[r2SCAN+U, by a search for non-collinear orders] Fe3O2(O2)3 (space group R-3m): net moment with spins free to turn = 2.49 μB per formula unit
[r2SCAN, by a search for non-collinear orders] CsCl-type MnZn: net moment with spins free to turn = 2.29 μB per formula unit
[r2SCAN+U, by a search for non-collinear orders] monoclinic MgFeGe2O6 (space group C2/c): net moment with spins free to turn = 0.00 μB per formula unit
[r2SCAN+U, by a search for non-collinear orders] Mn3O4 (space group I41/amd): net moment with spins free to turn = 0.00 μB per formula unit
[r2SCAN, by a search for non-collinear orders] hexagonal TiAuAl (space group P6_3/mmc): net moment with spins free to turn = 0.00 μB per formula unit